Simulation summary

| compound | case | method | result |
|---|---|---|---|
| [Au(C₃H₄N₂)(OH)(H₂O)₂]²⁺(aq) | square planar, singlet, ligand bound by 1 ring N, protonated at ring N; ligand, in any protonation state: imidazole | B3LYP-D4/C-PCM with no outer waters | length of the bond between Au and the ring N of the ligand 1.979 Å; Au–O distance to the hydroxido ligand 1.942 Å; r_min(Au–O_water) 2.061 Å; longest Au–water bond distance 2.080 Å |
| Au(C₂H₃N₃)(H₂O)₃³⁺ (aq) | square planar, singlet, ligand bound by 1 ring N, protonated at ring N; ligand, in any protonation state: 1,2,4-triazole | B3LYP-D4/C-PCM with no outer waters | length of the bond between Au and the ring N of the ligand 1.986 Å; r_min(Au–O_water) 2.008 Å; longest Au–water bond distance 2.035 Å |